Computed values

[r2SCAN meta-GGA] Rb2CaH4 (space group I4/mmm): me* = 0.82 m₀